DFT results

formula	symmetry	case	method	remark	result
orthorhombic AsCdNa	Pnma	lithium at the cadmium position (Li$_\text{Cd}$)	HSE06 hybrid DFT	-	ε(0/-1) − E$_{v}$ 0.02 eV; E$_{c}$ − ε(0/-1) 0.22 eV
FeSi$_{0.233}$Rh$_{0.767}$	Pm$\bar{3}$m	random-alloy phase	r2SCAN meta-GGA	The cell didn't keep the structure that is given, since its atoms moved up to 1.5 Å from their sites and it was strained by 24%, so its values are those of a distorted form	average length of the iron–silicon bonds in this structure 2.78 Å; average length of the iron–rhodium bonds in this structure 2.78 Å
LaMg3Bi3	R-3	interstitial Bi	r2SCAN+rVV10 with HSE06 band edges	further charges may be stable	unpaired electron number in the q = +3 state 0.00; unpaired electron number in the q = +2 state 1; unpaired electron number in the q = -1 state 0.00; unpaired electron number in the q = -2 state 1
Ta1.75V0.25O5	C2/c	random alloy	r2SCAN meta-GGA	-	volume 11.8 Å3/atom
orthorhombic AlGaSe$_{5}$Sr$_{2}$	Cmc2$_{1}$	magnesium at the aluminum position (Mg$_\text{Al}$), at the allowed chemical potentials that minimize its formation energy	r2SCAN+rVV10 with HSE06 band edges	further charges may be stable	defect formation energy at mid-gap -0.50 eV
monoclinic FeO$_{10}$P$_{2}$Ti$_{2}$(100) slab	P2$_{1}$/c	half a plane of Fe termination above O	r2SCAN+U	-	γ$_{surf}$ 0.99 J m⁻²
monoclinic HfO$_{2}$	P2$_{1}$/c	complex of tantalum at the hafnium position and tin at the hafnium position (Ta$_\text{Hf}$–Sn$_\text{Hf}$)	HSE06 hybrid DFT	-	ε(+1/-1) − E$_{v}$ 4.29 eV; E$_{c}$ − ε(+1/-1) 1.40 eV
anti-K2NiF4-type Ca$_{4}$OSb$_{2}$(110) slab	-	half a plane of Ca termination above Ca$_{2}$Sb$_{2}$O	r2SCAN+rVV10	-	isotropic part of the surface stress tensor (positive for tension) 0.6 N/m